Relaxed structures from a DFT study of the reaction O-H* + O-SiMe(OMe)2* → (O)2SiMe(OMe)* + MeOH (later ligand exchange; following O-H* + SiMe(OMe)3 → O-SiMe(OMe)2* + MeOH; the grafted Si is bonded to one O of the surface) on amorphous SiO2 with 4.1 OH per nm²

They can include metastable forms, forms that only their symmetry keeps from distorting, and reference structures, such as a clean host or a free molecule. Many lattices were held, and may come from another functional. Learned potentials proposed many of the starting structures, and made any amorphous part.

A slab (2 C, 16 H, 61 O and 30 Si atoms), relaxed in r2SCAN+rVV10 with the first 34 atoms held:
109
Lattice="12.0481 0 0 -0.1842 12.0409 0 0 0 27.5" pbc="T T F"
H 6.495 8.504 6
H 1.397 2.37 6.221
H 5.891 4.253 6.189
H 11.44 11.547 6.235
O 0.269 11.591 6.618
O 0.771 2.226 6.933
O 8.161 3.645 7.092
H 10.633 4.226 7.212
Si 6.606 3.958 7.436
Si 6.571 8.685 7.449
Si 0.771 0.764 7.654
O 7.192 10.182 7.743
H 2.94 4.14 7.884
Si 9.444 3.98 8.027
O 5.941 2.668 8.148
O 7.549 7.546 8.092
O 5.076 8.57 8.086
O 2.237 0.405 8.21
O 6.488 5.182 8.481
O 9.145 0.083 8.704
O 11.695 0.874 8.784
O 9.067 5.368 8.81
O 3.884 10.753 8.875
O 9.703 2.679 8.951
Si 7.654 6.183 8.968
Si 7.948 10.878 9
Si 3.326 0.06 9.347
Si 10.2 1.178 9.301
Si 4.285 9.267 9.312
O 8.806 9.659 9.647
O 2.968 8.441 9.835
O 6.863 11.426 10.101
O 5.329 9.28 10.562
O 2.308 11.819 10.685
Si 3.014 4.299 9.329
O 3.013 5.895 9.456
O 4.47 1.164 9.658
Si 5.36 2.516 9.664
O 4.383 3.75 9.989
O 1.805 3.6 10.154
O 7.322 6.414 10.539
Si 2.851 7.02 10.572
O 6.531 2.618 10.792
O 10.348 1.097 10.902
Si 9.196 9.478 11.219
O 1.407 6.79 11.278
O 11.729 3.285 11.543
O 10.673 10.018 11.518
O 4.135 7.028 11.578
O 9.037 3.192 11.744
Si 1.298 3.32 11.671
O 9.002 7.961 11.714
Si 7.106 11.493 11.704
Si 10.447 2.376 11.903
Si 4.962 8.4 11.912
O 7.962 0.864 12.045
Si 7.611 2.44 11.988
Si 7.659 7.079 11.966
Si 2.013 0.292 12.141
O 8.171 10.358 12.108
O 1.957 1.926 12.214
O 0.332 11.807 12.381
O 6.407 7.986 12.499
O 1.693 4.582 12.647
O 5.861 11.318 12.72
Si 1.182 6.131 12.75
O 3.971 9.259 12.849
Si 11.417 10.606 12.829
O 7.953 6.036 13.169
O 2.775 11.632 13.262
O 10.691 1.858 13.4
O 11.716 6.157 13.351
O 0.226 9.345 13.37
O 7.119 2.788 13.489
O 1.964 7.197 13.711
O 10.359 11.261 13.899
Si 3.378 10.287 13.954
Si 1.177 8.481 14.366
Si 5.96 11.276 14.371
Si 10.296 0.736 14.494
H 8.02 10.394 14.471
Si 8.296 6.446 14.711
O 9.712 7.263 14.695
O 8.74 1.022 14.849
Si 7.35 1.884 14.844
Si 11.203 6.65 14.828
O 6.222 0.736 14.925
O 2.292 9.516 14.884
O 7.144 10.268 14.859
O 4.583 10.676 14.939
H 7.025 8.247 15.198
O 7.15 7.312 15.427
O 0.156 7.791 15.426
O 8.559 5.099 15.606
O 11.238 0.879 15.795
O 11.148 5.391 15.846
H 7.422 3.759 15.96
O 7.151 2.839 16.119
H 11.169 1.758 16.202
Si 9.834 4.852 16.649
O 10.075 3.259 16.9
H 9.811 1.51 17.934
H 9.369 6.836 17.985
C 9.578 2.568 18.063
H 8.497 2.679 18.149
C 9.516 5.775 18.205
H 8.611 5.416 18.703
H 10.352 5.686 18.904
H 10.076 2.94 18.962

A slab (2 C, 16 H, 61 O and 30 Si atoms), relaxed in r2SCAN+rVV10 with the first 34 atoms held:
109
Lattice="12.0481 0 0 -0.1842 12.0409 0 0 0 27.5" pbc="T T F"
H 6.495 8.504 6
H 1.397 2.37 6.221
H 5.891 4.253 6.189
H 11.44 11.547 6.235
O 0.269 11.591 6.618
O 0.771 2.226 6.933
O 8.161 3.645 7.092
H 10.633 4.226 7.212
Si 6.606 3.958 7.436
Si 6.571 8.685 7.449
Si 0.771 0.764 7.654
O 7.192 10.182 7.743
H 2.94 4.14 7.884
Si 9.444 3.98 8.027
O 5.941 2.668 8.148
O 7.549 7.546 8.092
O 5.076 8.57 8.086
O 2.237 0.405 8.21
O 6.488 5.182 8.481
O 9.145 0.083 8.704
O 11.695 0.874 8.784
O 9.067 5.368 8.81
O 3.884 10.753 8.875
O 9.703 2.679 8.951
Si 7.654 6.183 8.968
Si 7.948 10.878 9
Si 3.326 0.06 9.347
Si 10.2 1.178 9.301
Si 4.285 9.267 9.312
O 8.806 9.659 9.647
O 2.968 8.441 9.835
O 6.863 11.426 10.101
O 5.329 9.28 10.562
O 2.308 11.819 10.685
Si 3.013 4.299 9.328
O 3.013 5.895 9.457
O 4.47 1.164 9.659
Si 5.36 2.516 9.664
O 4.382 3.75 9.989
O 1.803 3.603 10.154
O 7.323 6.416 10.539
Si 2.851 7.02 10.573
O 6.531 2.62 10.791
O 10.346 1.097 10.902
Si 9.196 9.479 11.219
O 1.407 6.789 11.28
O 11.729 3.285 11.544
O 10.672 10.019 11.52
O 4.135 7.029 11.579
O 9.036 3.194 11.745
Si 1.298 3.32 11.671
O 9.002 7.962 11.715
Si 7.105 11.494 11.704
Si 10.446 2.376 11.903
Si 4.962 8.401 11.912
O 7.959 0.866 12.047
Si 7.61 2.442 11.987
Si 7.659 7.079 11.966
Si 2.012 0.292 12.141
O 8.171 10.361 12.109
O 1.957 1.926 12.213
O 0.331 11.809 12.38
O 6.407 7.986 12.5
O 1.693 4.58 12.649
O 5.859 11.317 12.718
Si 1.182 6.13 12.753
Si 11.417 10.608 12.83
O 3.972 9.26 12.85
O 7.95 6.034 13.168
O 2.774 11.633 13.263
O 10.691 1.858 13.399
O 11.717 6.153 13.357
O 0.225 9.345 13.37
O 7.116 2.792 13.488
O 1.963 7.197 13.713
O 10.36 11.262 13.901
Si 3.377 10.288 13.953
Si 1.175 8.481 14.366
Si 5.958 11.276 14.37
Si 10.294 0.737 14.494
H 8.013 10.385 14.455
Si 8.295 6.441 14.71
O 9.71 7.261 14.694
O 8.739 1.025 14.848
Si 7.348 1.884 14.84
Si 11.202 6.65 14.832
O 6.221 0.736 14.922
O 2.29 9.517 14.884
O 7.142 10.267 14.858
O 4.581 10.678 14.939
H 7.024 8.24 15.2
O 7.149 7.306 15.429
O 0.155 7.793 15.427
O 8.561 5.092 15.602
O 11.232 0.884 15.798
O 11.146 5.397 15.857
H 7.423 3.755 15.969
O 7.153 2.834 16.12
H 11.15 1.761 16.206
Si 9.829 4.857 16.657
O 10.088 3.273 16.932
H 8.663 2.073 17.84
H 9.384 6.866 17.95
C 9.613 2.55 18.081
C 9.492 5.805 18.195
H 10.357 1.793 18.331
H 8.559 5.487 18.667
H 9.482 3.215 18.937
H 10.302 5.707 18.922

A slab (2 C, 16 H, 61 O and 30 Si atoms), relaxed in r2SCAN+rVV10 with the first 34 atoms held:
109
Lattice="12.0481 0 0 -0.1842 12.0409 0 0 0 27.5" pbc="T T F"
H 6.495 8.504 6
H 1.397 2.37 6.221
H 5.891 4.253 6.189
H 11.44 11.547 6.235
O 0.269 11.591 6.618
O 0.771 2.226 6.933
O 8.161 3.645 7.092
H 10.633 4.226 7.212
Si 6.606 3.958 7.436
Si 6.571 8.685 7.449
Si 0.771 0.764 7.654
O 7.192 10.182 7.743
H 2.94 4.14 7.884
Si 9.444 3.98 8.027
O 5.941 2.668 8.148
O 7.549 7.546 8.092
O 5.076 8.57 8.086
O 2.237 0.405 8.21
O 6.488 5.182 8.481
O 9.145 0.083 8.704
O 11.695 0.874 8.784
O 9.067 5.368 8.81
O 3.884 10.753 8.875
O 9.703 2.679 8.951
Si 7.654 6.183 8.968
Si 7.948 10.878 9
Si 3.326 0.06 9.347
Si 10.2 1.178 9.301
Si 4.285 9.267 9.312
O 8.806 9.659 9.647
O 2.968 8.441 9.835
O 6.863 11.426 10.101
O 5.329 9.28 10.562
O 2.308 11.819 10.685
Si 2.995 4.303 9.339
O 2.968 5.896 9.499
O 4.473 1.166 9.664
Si 5.363 2.523 9.67
O 4.369 3.749 9.987
O 1.784 3.61 10.174
O 7.312 6.43 10.529
Si 2.837 7.036 10.608
O 6.534 2.65 10.804
O 10.365 1.089 10.899
Si 9.222 9.473 11.203
O 1.413 6.826 11.368
O 10.723 9.986 11.423
O 11.733 3.266 11.634
O 4.137 7.041 11.595
Si 1.303 3.334 11.7
O 9.016 7.96 11.702
Si 7.129 11.485 11.704
O 9.066 3.166 11.814
Si 4.975 8.409 11.919
O 7.976 0.866 11.995
Si 10.463 2.32 11.956
Si 7.617 2.434 11.999
Si 7.671 7.084 11.954
Si 2.036 0.313 12.138
O 8.216 10.367 12.1
O 1.986 1.946 12.23
O 0.353 11.827 12.359
O 6.421 7.985 12.507
O 1.692 4.599 12.681
Si 11.489 10.558 12.725
Si 1.197 6.153 12.84
O 3.987 9.283 12.848
O 5.911 11.314 12.753
O 7.98 6.001 13.112
O 0.387 9.323 13.171
O 2.819 11.68 13.254
O 10.73 1.717 13.422
O 7.122 2.732 13.515
O 11.754 6.171 13.513
O 1.999 7.197 13.813
O 10.403 11.105 13.814
Si 3.413 10.332 13.945
Si 1.227 8.554 14.328
Si 6 11.256 14.408
Si 10.292 0.546 14.458
H 0.149 3.758 14.506
H 8.023 10.292 14.502
O 9.676 7.326 14.635
O 8.724 0.833 14.723
Si 8.383 6.324 14.656
Si 7.416 1.801 14.84
Si 11.194 6.847 14.916
O 2.307 9.598 14.875
O 7.145 10.21 14.893
O 6.237 0.714 14.988
O 4.605 10.681 14.951
H 0.587 2.314 15.438
O 8.843 4.935 15.388
H 6.973 7.915 15.352
O 0.109 8.06 15.386
C 0.191 3.325 15.504
O 7.179 6.98 15.498
O 11.118 0.54 15.84
H 7.609 3.672 15.953
O 7.444 2.737 16.146
O 10.909 3.241 16.069
H 0.837 3.933 16.14
O 11.17 5.81 16.152
H 10.971 1.35 16.354
Si 10.096 4.615 16.437
C 9.47 4.551 18.153
H 8.858 3.657 18.296
H 8.852 5.424 18.378
H 10.299 4.518 18.864

A slab (2 C, 16 H, 61 O and 30 Si atoms), relaxed in r2SCAN+rVV10 with the first 34 atoms held:
109
Lattice="12.0481 0 0 -0.1842 12.0409 0 0 0 27.5" pbc="T T F"
H 6.495 8.504 6
H 1.397 2.37 6.221
H 5.891 4.253 6.189
H 11.44 11.547 6.236
O 0.269 11.59 6.618
O 0.771 2.226 6.933
O 8.161 3.645 7.092
H 10.634 4.226 7.212
Si 6.606 3.958 7.436
Si 6.571 8.685 7.449
Si 0.771 0.764 7.654
O 7.192 10.182 7.744
H 2.94 4.14 7.884
Si 9.444 3.98 8.027
O 5.941 2.668 8.148
O 7.549 7.546 8.092
O 5.076 8.57 8.086
O 2.237 0.405 8.21
O 6.488 5.182 8.481
O 9.145 0.083 8.704
O 11.695 0.874 8.784
O 9.067 5.368 8.81
O 3.884 10.753 8.875
O 9.703 2.679 8.951
Si 7.654 6.183 8.968
Si 7.948 10.878 9
Si 3.326 0.06 9.346
Si 10.2 1.178 9.301
Si 4.285 9.267 9.312
O 8.806 9.659 9.647
O 2.968 8.441 9.835
O 6.863 11.426 10.101
O 5.329 9.28 10.562
O 2.308 11.819 10.685
Si 3.014 4.299 9.328
O 3.015 5.895 9.455
O 4.471 1.164 9.659
Si 5.36 2.516 9.665
O 4.382 3.749 9.99
O 1.805 3.602 10.154
O 7.325 6.413 10.54
Si 2.852 7.02 10.571
O 6.53 2.619 10.793
O 10.349 1.098 10.902
Si 9.196 9.478 11.219
O 1.407 6.791 11.276
O 11.73 3.287 11.543
O 10.673 10.018 11.517
O 4.135 7.027 11.578
O 9.037 3.194 11.741
Si 1.298 3.321 11.671
O 9.002 7.961 11.715
Si 7.107 11.493 11.704
Si 10.447 2.377 11.902
Si 4.963 8.4 11.912
O 7.963 0.865 12.044
Si 7.613 2.44 11.987
Si 7.661 7.078 11.968
Si 2.012 0.292 12.141
O 8.171 10.358 12.107
O 1.957 1.927 12.214
O 0.331 11.809 12.381
O 6.407 7.984 12.5
O 1.693 4.583 12.647
Si 1.183 6.133 12.748
O 5.862 11.319 12.72
Si 11.417 10.607 12.828
O 3.973 9.259 12.85
O 7.955 6.038 13.174
O 11.716 6.162 13.346
O 2.774 11.633 13.262
O 10.689 1.861 13.399
O 0.228 9.347 13.37
O 7.124 2.789 13.49
O 1.965 7.197 13.71
O 10.36 11.261 13.899
Si 3.379 10.288 13.953
Si 1.179 8.482 14.364
Si 5.96 11.279 14.372
Si 10.298 0.737 14.492
H 8.026 10.412 14.501
Si 8.298 6.45 14.717
O 9.715 7.266 14.698
O 8.742 1.019 14.85
Si 7.354 1.885 14.844
Si 11.206 6.652 14.825
O 6.223 0.739 14.925
O 2.293 9.517 14.885
O 7.142 10.27 14.864
O 4.583 10.679 14.938
H 7.024 8.25 15.197
O 7.153 7.317 15.433
O 0.159 7.792 15.425
O 8.563 5.105 15.617
O 11.242 0.881 15.791
O 11.156 5.388 15.837
H 7.433 3.76 15.961
O 7.158 2.841 16.119
H 11.176 1.761 16.197
Si 9.846 4.855 16.65
O 10.084 3.262 16.904
H 9.88 1.524 17.969
H 9.418 6.845 17.991
H 8.505 2.632 18.122
C 9.592 2.571 18.068
C 9.555 5.782 18.21
H 8.652 5.434 18.719
H 10.398 5.684 18.897
H 10.046 2.984 18.973

A slab (2 C, 16 H, 61 O and 30 Si atoms), relaxed in r2SCAN+rVV10 with the first 34 atoms held:
109
Lattice="12.0481 0 0 -0.1842 12.0409 0 0 0 27.5" pbc="T T F"
H 6.495 8.504 6
H 1.397 2.37 6.221
H 5.891 4.253 6.189
H 11.44 11.547 6.235
O 0.269 11.591 6.618
O 0.771 2.226 6.933
O 8.161 3.645 7.092
H 10.633 4.226 7.212
Si 6.606 3.958 7.436
Si 6.571 8.685 7.449
Si 0.771 0.764 7.654
O 7.192 10.182 7.743
H 2.94 4.14 7.884
Si 9.444 3.98 8.027
O 5.941 2.668 8.148
O 7.549 7.546 8.092
O 5.076 8.57 8.086
O 2.237 0.405 8.21
O 6.488 5.182 8.481
O 9.145 0.083 8.704
O 11.695 0.874 8.784
O 9.067 5.368 8.81
O 3.884 10.753 8.875
O 9.703 2.679 8.951
Si 7.654 6.183 8.968
Si 7.948 10.878 9
Si 3.326 0.06 9.347
Si 10.2 1.178 9.301
Si 4.285 9.267 9.312
O 8.806 9.659 9.647
O 2.968 8.441 9.835
O 6.863 11.426 10.101
O 5.329 9.28 10.562
O 2.308 11.819 10.685
Si 3.014 4.298 9.329
O 3.012 5.895 9.457
O 4.47 1.164 9.658
Si 5.361 2.516 9.665
O 4.383 3.75 9.989
O 1.805 3.6 10.154
O 7.321 6.415 10.539
Si 2.85 7.021 10.573
O 6.53 2.618 10.794
O 10.349 1.098 10.902
Si 9.197 9.477 11.218
O 1.407 6.79 11.28
O 11.729 3.286 11.544
O 10.674 10.017 11.516
O 4.135 7.028 11.579
O 9.037 3.193 11.743
Si 1.298 3.32 11.671
O 9.002 7.96 11.713
Si 7.107 11.492 11.704
Si 10.447 2.377 11.903
Si 4.962 8.401 11.912
O 7.964 0.864 12.045
Si 7.612 2.439 11.988
Si 7.659 7.08 11.965
Si 2.013 0.292 12.141
O 8.172 10.358 12.107
O 1.956 1.926 12.215
O 0.332 11.807 12.381
O 6.407 7.986 12.499
O 1.693 4.582 12.648
O 5.862 11.318 12.72
Si 1.182 6.131 12.752
O 3.972 9.26 12.85
Si 11.418 10.605 12.828
O 7.952 6.036 13.168
O 2.776 11.633 13.262
O 10.69 1.859 13.399
O 11.717 6.155 13.356
O 0.226 9.344 13.369
O 7.122 2.786 13.491
O 1.964 7.197 13.714
O 10.357 11.259 13.895
Si 3.378 10.288 13.954
Si 1.177 8.481 14.366
Si 5.961 11.275 14.372
Si 10.298 0.734 14.491
H 8.021 10.393 14.479
Si 8.295 6.444 14.71
O 9.711 7.263 14.696
Si 7.354 1.881 14.845
Si 11.202 6.651 14.832
O 6.226 0.734 14.927
O 8.744 1.019 14.853
O 2.291 9.518 14.884
O 7.142 10.264 14.861
O 4.583 10.677 14.939
H 7.02 8.24 15.201
O 7.149 7.306 15.431
O 0.156 7.794 15.427
O 8.559 5.093 15.599
O 11.247 0.87 15.788
O 11.147 5.396 15.854
H 7.419 3.758 15.957
O 7.155 2.837 16.12
H 11.19 1.749 16.196
Si 9.831 4.842 16.645
O 10.08 3.249 16.884
H 9.686 1.479 17.837
C 9.575 2.546 18.034
H 9.324 6.805 17.997
H 8.517 2.758 18.194
C 9.499 5.746 18.209
H 8.606 5.363 18.712
H 10.157 2.814 18.92
H 10.341 5.674 18.902
